First-principles data

Calculations on CHCHCCHCHCHCO(ads) → CHCHCHCCHCH(ads) + CO(ads) on Rh(100) with RPBE//rev-vdW-DF2 yield a transition-state energy relative to the adsorbed reactant of 0.65 eV.
Calculations on Pt(111): cyclo[CCH2CH2CHCCHCH2CH]* → cyclo[CCHCH2CHCCHCH2CH]* + H* with RPBE//rev-vdW-DF2 yield a transition-state energy relative to the adsorbed reactant of 0.93 eV.
With rev-vdW-DF2, we obtain for transfer of H from adsorbed Ir(Me-amd)(CO)2 to the surface, giving Ir(CH3NC(CH3)NCH2)(CO)2* and H*, on Ir(111) carrying 7.4 Si per nm² (1.61 nm² cell, Me-amd: N,N'-dimethylacetamidinate) (remark: this method missed its lab check on clean surfaces' barriers; the surface itself rearranges) a transition-state energy relative to the adsorbed reactant of 1.15 eV and an E_a,app (from the gas-phase reactant) of -1.87 eV.
Calculations on the reaction Al(N(CH3)2)F* → Al(N(CH3)2)* + F* on Al-terminated NiAl(100) with rev-vdW-DF2 (remark: this method missed its lab check) yield a transition-state energy relative to the adsorbed reactant of 0.55 eV.
Calculations on the reaction Mo((CH3)3CN)2Cl2* → Mo(CH3C(CH2)(CH3)N)((CH3)3CN)Cl2* + H* on Mo(110) precovered with 14.3 Zn per nm² (1.75 nm² cell) with RPBE//rev-vdW-DF2 (remark: an adsorbed state may be short-lived; the reactant is unbound in this method, so this means little) yield a transition-state energy relative to the adsorbed reactant of 1.95 eV.
With r2SCAN+rVV10//rev-vdW-DF2, we obtain for the reaction Ni(CH2CHCH2)(Cp)* → Ni(Cp)* + CH2CHCH2* on Ni/Si-terminated NiSi(111) precovered with 3.5 CH3 per nm² (slab area 1.16 × 10⁻¹⁴ cm² per cell) (remark: the same calculation in rev-vdW-DF2 missed its lab check on clean surfaces' barriers; the layer rearranges into a higher form than its reference, and a lower one may exist; DFT didn't follow the whole path) a transition-state energy relative to the adsorbed reactant of 0.55 eV and an E_a,app (from the gas-phase reactant) of -0.77 eV.
Calculations on the reaction Hf(NH3)Br4* → Hf(HBr)(NH2)Br3* on Hf/N-terminated HfN(100) with RPBE//rev-vdW-DF2 yield a transition-state energy relative to the adsorbed reactant of 1.60 eV.
With rev-vdW-DF2, we obtain for the reaction Ru(chd)(CO)3* → Ru(chd)(CO)2* + CO* on Al/Ru-terminated RuAl(110) (chd: 1,3-cyclohexadiene) (remark: this method missed its lab check; the barrier may be too low, as DFT didn't follow the whole path) a transition-state energy relative to the adsorbed reactant of 0.24 eV and an E_a,app (from the gas-phase reactant) of -3.54 eV.